[DFT (PBEsol)] monoclinic WMoO6 (space group P2_1): average nearest-neighbor distance around W (CN = 6) = 1.928 angstrom